Calculated properties

Formula & Space group & System & Theory & Remark & Result \\
\hline
TaCo$_2$Ga & No. 225 & - & MS-B86bl & - & DOS near E$_F$ (about ±0.2 eV) 0.204 states/eV per atom; mean carrier speed at the Fermi energy 4.823 10⁵ m/s; spin polarization near E$_F$ 99.99 %; maximum atom-resolved spin moment 1.092 μ_B \\
Ca$_2$MgAsSb & No. 36 & - & PBEsol & - & CBM effective mass 0.30 m_e \\
Ti$_2$Au(001) slab & No. 139 & 16.7 Å film & r²SCAN+rVV10 & - & DOS near E$_F$ (about ±0.2 eV) 1.146 states/eV per atom \\
LaAu$_2$In(11$\bar{2}$0) slab & No. 194 & 12.0 Å film & BEEF-vdW & - & DOS near E$_F$ (about ±0.2 eV) 0.741 states/eV per atom \\
Cu$_3$Sn & No. 194 & - & BEEF-vdW & - & DOS near E$_F$ (about ±0.4 eV) 0.275 states/eV per atom \\
Ca$_3$FeN$_3$(001) slab & No. 63 & 5.0 Å film & PBEsol & - & average distance from each atom to its closest neighbor 2.001 angstrom; distance between the top and bottom atomic planes of the slab 2.617 angstrom; smallest interatomic separation 1.748 angstrom \\
HfPt$_2$O$_6$ & No. 162 & - & HSE06 & - & theoretical min. direct gap 3.408 eV \\
CaAg$_2$TeSe$_4$ & No. 74 & - & r²SCAN+rVV10 & doubtful: it includes the strain energy of another functional's geometry & formation energy -0.6 eV atom⁻¹ \\
Rb$_2$K$_2$BeAs$_2$ & - & (11$\bar{2}$0) thin film, about 8 Å thick (on the ordered crystal's own axes) & HSE06 & - & EA 2.2 eV \\
MgIn$_8$ & No. 139 & - & PET-OMAD-S (machine-learned potential) & doubtful: it relaxed to a cell whose proportions differ from the given one's by over 8%; without LO-TO splitting & highest optical phonon frequency at Γ 148 cm⁻¹ \\
TiNi4Cu & F-43m & Mo substituting for Ti, 1 in 4 & r²SCAN+SOC & - & substitutional energy 1.8 eV \\
Ba$_2$CdB$_2$O$_6$(100) slab & No. 12 & 12.7 Å film & HSE06 & - & IP 5.0 eV \\